Simulation summary

r2SCAN+rVV10 run on adsorbed Cl on the (2×1)-reconstructed Si(100) surface with each dimer atom capped by one H, adsorbate loading of 0.85 per nm² (remark: a bond of the surface opens) finished: energy cost of deforming the surface to its adsorbed geometry = 2.43 eV, interaction energy of the strained adsorbate and surface in the distortion/interaction analysis = -4.49 eV, nonlocal correlation contribution to the adsorption energy (dispersion) = -0.12 eV, change in zero-point energy upon adsorption = 0.03 eV, highest harmonic vibrational frequency of the adsorbate = 522 cm^-1